crystal & method & remark & reaction energy at infinite separation of the adsorbed species [eV] \\
\hline
cyclo[C(CH2CH2)CHCHCHCHCH]* + * → cyclo[C(CHCH2)CHCHCHCHCH]* + H* over Ru(10-15) & rev-vdW-DF2 & not checked against measurements & -0.74 \\
dissociation of adsorbed CF2O into adsorbed CFO and F on Cu(111) & r²SCAN+rVV10//rev-vdW-DF2 & not checked against measurements & -0.75 \\